Calculated properties

We ran HISS on O interstitial defect in the vicinity of the monoclinic HfO$_{2}$(001)/a-SiO$_{2}$ interface (d = 5.2 Å into a-SiO$_{2}$ (interface 2), coordination 1 O + 2 Si for charge +1 and 2 Si for charge -2) (remark: one site in one model; a metastable level in HSE06; the defect moves or rebonds away from this site; not converged with the cell's size; the same calculation in HSE06 missed its lab check) and found that its Fermi level above the monoclinic HfO$_{2}$ VBM at which charge states -1 and -2 have equal formation energy is 2.51 eV.